Simulation summary

Q: What does HSE06-D3(BJ)//r²SCAN+rVV10 give for the etch step (*Si)(*SiH)2SiF + HF(g) + HF(g) → (*SiH)2SiF2 + *SiH + HF(g) (HF breaking the Si-Si back bond, with a second HF as the proton's relay) on H-terminated Si(110) (one H per surface Si atom) (1.25 nm² cell) (remark: its k-points omit Γ, so the gap may be too wide)?
A: The calculated E<sub>g</sub> of the thin slab before reaction, surface states included is 2.51 eV, the slab HOMO energy vs. vacuum before the reaction step is -5.69 eV, the lowest unoccupied orbital energy of the initial slab on the absolute vacuum scale is -3.18 eV, the calculated HOMO–LUMO gap of the thin slab after the step (including surface states, any gaseous product removed) is 2.55 eV, the highest occupied energy level of the slab relative to vacuum after the reaction step and removal of any gaseous product is -5.94 eV and the lowest unoccupied orbital energy ε<sub>LUMO</sub> of the slab relative to E<sub>vac</sub> (post-step, any volatile product removed) is -3.39 eV.